formula; space group; method; average of the 9 shortest interatomic distances from the Sn site [angstrom]
AuSnIn2; Pm; r²SCAN; 3.206